Calculated properties

Within rev-vdW-DF2, Al(CH3CH(CH2)CH3)3 adsorbed on Al-terminated θ-CuAl2(001) precovered with 1.6 acac per nm² (1.83 nm² cell, acac: acetylacetonate) (remark: this method missed its lab check on clean surfaces; an adsorbed state may be short-lived) is found to have a change in adsorbate binding energy from the clean surface (positive = weakened, negative = strengthened) of 0.37 eV. atomic N adsorbed on Ru(0001) precovered with 1.3 PhEt per nm² (1.59 nm² cell, PhEt: ethylbenzene) was studied in RPBE//rev-vdW-DF2 (remark: the same calculation in rev-vdW-DF2 missed its lab check on clean surfaces; the clean surface's cell may differ in width), where its change in adsorbate binding energy from the clean surface (positive = weakened, negative = strengthened) equals -0.01 eV.